Within r2SCAN, one F atom captured by the Hf monovacancy in HfB2 (hafnium diboride) (P6/mmm) (F next to 6 B and 2 Hf) is found to have a vibrational energy ħω of F in the fixed host (lowest of three modes) of 36 meV, a vibrational energy ħω of F in the fixed host (middle of three modes) of 38 meV and a vibrational energy ħω of F in the fixed host (highest of three modes) of 42 meV.